Calculated properties

P42/nmc-phase ZrO2 whose cation sites are 6.25% Ag and whose O sites are 4.69% vacant, the vacancies compensating the dopant (no applied stress, one SQS realization with cell contents Zr30Ag2O61) was studied in r2SCAN+rVV10, where its theoretical density equals 6.058 g/cm^3 and its effective polar-mode frequency equals 191 cm-1.
Within r2SCAN+rVV10, monoclinic P21/c HfO2 with 6.25% cation-site Sr doping and 3.12% of O sites vacant for charge compensation (Hf30Sr2O62 SQS supercell, one configuration, matched to the polar phase's (111) plane at 0% biaxial strain, own lowest-energy orientation) (remark: the monoclinic phase is strongly distorted) is found to have a theoretical density of 9.593 g/cm^3 and an effective polar-mode frequency of 273 cm-1.
Within r2SCAN+rVV10, P42/nmc-phase ZrO2 whose cation sites are 12.5% Dy and whose O sites are 3.12% vacant, the vacancies compensating the dopant (no applied stress, one SQS realization with cell contents Zr28Dy4O62) is found to have a theoretical density of 6.414 g/cm^3 and an effective polar-mode frequency of 241 cm-1.
Within r2SCAN+rVV10, monoclinic P21/c HfO2 with 3.12% cation-site Mg doping and 1.56% of O sites vacant for charge compensation (Hf31MgO63 SQS supercell, one configuration, matched to the polar phase's (111) plane at +3% biaxial strain, own lowest-energy orientation) is found to have a theoretical density of 10.139 g/cm^3 and an effective polar-mode frequency of 334 cm-1.
Within r2SCAN+rVV10, polar orthorhombic ZrO2 (space group Pca2₁) ((001) thin film under -3% biaxial strain) is found to have a theoretical density of 6.283 g/cm^3 and an effective polar-mode frequency of 333 cm-1.
Within r2SCAN+rVV10, the polar Pca2₁ phase of ZrO2 with 3.12 cat.% Ba and compensating vacancies on 1.56% of O sites ((111) film, equibiaxial strain +2%, one SQS realization, cell contents Zr31BaO63) is found to have a theoretical density of 5.893 g/cm^3 and an effective polar-mode frequency of 279 cm-1.
Within rev-vdW-DF2, solid Zn2(C9H18NS2)4 (C9H18NS2 has SMILES CCCCN(CCCC)C(=S)[S-]) (type: molecular crystal, space group: P21/c, Z (primitive): 4, model: ordered (actual crystal disordered)) is found to have a crystal density of 1.352 g/cm^3 and a lattice parameter (unique axis) of 16.280 angstrom.
Within r2SCAN+rVV10, tetragonal (P42/nmc) Hf0.5Zr0.5O2 with Al on 6.25% of the cation sites, Si on 3.12% of the cation sites and compensating vacancies on 1.56% of the O sites (stress-free, one quasi-random Zr15Hf14Al2SiO63 cell) (remark: the tetragonal cell is distorted, and is tetragonal only on average) is found to have a theoretical density of 7.762 g/cm^3 and an effective polar-mode frequency of 255 cm-1.